formula; space group; theory; mass per unit volume [g/cc]; energy relative to the most stable decomposition products [meV atom⁻¹]; cohesive energy Ec [eV/atom]
InGeTe3; No. 148; r2SCAN+rVV10; 5.95; -28; 3.11